First-principles data

gas-phase InCl3 + Si2Cl6 silylation product complex before separation into In(SiCl3)Cl2 and SiCl4, spin-zero state
functional: ωB97X-D3(BJ)
r_In–Cl (bond cleaved in the reaction): 2.82 Å
Mayer bond order (MBO) of the In–Cl bond cleaved during the reaction: 0.23
Si···Si separation for the bond broken by the reaction: 4.70 Å
Mayer bond index of the scissile Si–Si bond: 0.00
In–Si distance (bond formed in the reaction): 2.52 Å
Mayer bond order of the new In–Si bond made by the reaction: 0.89